Computed values

| Crystal | Symmetry | Functional | Result |
|---|---|---|---|
| MoV2 | Fmmm | DFT-r2SCAN | cell length a 3.054 Å; b lattice parameter 4.401 Å; unit-cell parameter c 12.52 Å; mass density 7.808 g/cc; mean nearest-neighbour (NN) spacing 2.551 Å |
| oxygen (O) | C2/m | DFT (LDA) | cell volume per atom 11 Å³/atom |